First-principles data

With r²SCAN on r²SCAN+rVV10 geometries, we obtain for an unsupported 6-cation-layer ZrO₂ (001) slab cleaved from the tetragonal P42/nmc phase (3.6 × 3.6 × 5.2 Å cell setting, surface peroxide formed by adding 2 O per face per 26 Å² cell) (remark: not checked against measurements) a γ_surf (mean of both faces, relative to the crystal and free O2 at 0 K) of 1.92 J/m^2, an energy with respect to the bulk monoclinic (P21/c) phase and isolated O₂ at 0 K of 595.7 meV per cation, a total energy of the corresponding bulk phase relative to the bulk m-phase (P21/c) of 79.8 meV per cation, a peroxide formation energy per added O, referenced to the clean slab and O₂ (negative = exothermic) of 0.431 eV and a vacuum-level difference ΔE_vac between the two sides (absolute value) of 0.00 eV.
With one-shot HSE06 on r²SCAN+rVV10 orbitals and geometries, we obtain for a slab model of the monoclinic HfO₂ (1̄11) surface (P21/c, free-standing, 5 cation layers) (1 O removed per 44 Å² of each surface, with 2 Cl added in place of each) (remark: not checked against measurements) a γ_surf (mean of both faces, relative to the crystal and free HCl and H2O at 0 K) of 0.46 J/m^2, a ΔE vs. bulk m-phase (P21/c) and free HCl and H₂O at 0 K of 124.9 meV per cation, a total-energy change per oxygen atom of the bare film replaced by 2 Cl, with uptake of HCl and release of H₂O (exothermic if negative) of -1.823 eV and a change in ionization potential relative to the bare film (from the bulk VBM, averaged over both surfaces) of 0.77 eV.
Calculations on a slab model of the monoclinic Hf₀.₅Zr₀.₅O₂ (100) surface (P21/c, free-standing, 6 cation layers) (Hf and Zr ordered on alternate planes, each surface having 1 × (2 N in place of 3 O) per 27 Å²) with PBEsol on r²SCAN+rVV10 geometries (remark: not checked against measurements) yield a γ_surf (mean of both faces, relative to the crystal and free NH3 and H2O at 0 K) of 4.31 J/m^2, a ΔE vs. bulk m-phase (P21/c) and free NH₃ and H₂O at 0 K of 1231.6 meV per cation, an E_sub per 2 N replacing 3 O (bare film reference, NH₃ source, H₂O by-product, negative if favorable) of 4.484 eV and a vacuum-level difference ΔE_vac between the two sides (absolute value) of 0.01 eV.
With LDA on r²SCAN+rVV10 geometries, we obtain for a free-standing (101)-cut membrane of rutile-structured TiO₂ (P42/mnm) comprising 6 cationic layers (equilibrium in-plane lattice, per-area values based on the as-cut area, adsorbate-free) (remark: not checked against measurements) a γ_surf (mean of both faces) of 1.36 J/m^2 and a vacuum-level difference ΔE_vac between the two sides (absolute value) of 0.00 eV.